Computed values

We ran HSE06 hybrid DFT on B_Al–B_Al in wurtzite aluminum nitride (charge -1, spin 1/2, about C1 symmetry, nucleus: B with 3 N at 1.58 to 1.59 Å, part of the defect and with the most spin) (remark: this charge is never the stable one; in a test radical the isotropic part was over 25% off the all-electron value) and found that its smallest-magnitude principal value of the ¹¹B hyperfine tensor is 61.6 MHz, its intermediate-magnitude principal value of A(¹¹B) is 61.6 MHz, its boron-11 HFC principal value (largest in magnitude) is 160 MHz and its core spin-polarisation contribution to the ¹¹B Fermi contact term is -44.5 MHz.
We ran HSE06 hybrid DFT on Co on B's site in BN (F-43m) (charge 0, spin 1, about Cs symmetry, nucleus: B with 4 N at 1.55 to 1.58 Å, 2.58 Å from the atom with the most spin, mean of 2 alike) (remark: in a test radical the isotropic part was over 25% off the all-electron value) and found that its smallest-magnitude principal value of the ¹¹B hyperfine tensor is -0.55 MHz, its intermediate-magnitude principal value of A(¹¹B) is -0.79 MHz, its boron-11 HFC principal value (largest in magnitude) is 3.20 MHz and its core spin-polarisation contribution to the ¹¹B Fermi contact term is 0.09 MHz.